First-principles data

1. excess Zn atom in non-crystalline Ru80P20, initial guess: largest voids, structure relaxed, mean across sites: RPBE on r²SCAN geometries (remark: not checked against measurements; a learned potential made the glass; some hops end in hardly any well) E_sol at the TS of the minimum-barrier hop (vs. bulk Zn) 1.72 eV
2. an extra La atom in amorphous Ta4N5, relaxed from the largest voids, mean over sites: r2SCAN (remark: this method missed its lab check; a learned potential made the glass; other atoms move most in some hops; an estimate, as the glass settled further at some sites; single hops understate the barrier to diffusion) E_sol at the TS of the minimum-barrier hop (vs. bulk La) 1.48 eV
3. excess Si atom in non-crystalline TaC, initial guess: largest voids, structure relaxed, mean across sites: PBEsol on r²SCAN geometries (remark: the same calculation in r2SCAN missed its lab check; a learned potential made the glass; the glass settled further at some sites; an estimate, as the glass settled further at some sites; single hops understate the barrier to diffusion) E_sol at the TS of the minimum-barrier hop (vs. bulk Si) 1.21 eV
4. excess Ta atom in non-crystalline Ta4N5, initial guess: largest voids, structure relaxed, mean across sites: PBEsol on r²SCAN geometries (remark: the same calculation in r2SCAN missed its lab check; a learned potential made the glass; the glass settled further at some sites; an estimate, as the glass settled further at some sites; single hops understate the barrier to diffusion) E_sol at the TS of the minimum-barrier hop (vs. bulk Ta) 1.15 eV